Simulation summary

Calculations on bcc Mo(211) under a thin melt-quenched Al2O3 layer (layer of 51 atoms per nm², mean of 2 samples, 146 Å² surface cell) with r²SCAN (remark: a learned potential made the layer) yield an average Mo–Al bond length between deposited atoms and the substrate of 2.92 angstrom and an average Mo–O bond length between deposited atoms and the substrate of 2.16 angstrom. Calculations on Al adatom on bcc Mo(211), one per surface cell (surface area per cell: 146 Å²) with r²SCAN yield an average Mo–Al bond length between deposited atoms and the substrate of 2.85 angstrom.